First-principles data

orthorhombic TiRh5 (#65); PBEsol; bulk modulus K 269 GPa
A15 Nb3Te; r2SCAN; bulk modulus K 175 GPa
monoclinic Sn2GeTe4 (#12); PBEsol; bulk modulus K 36 GPa
triclinic Ba2Se3S (#1); PBEsol; bulk modulus K 37 GPa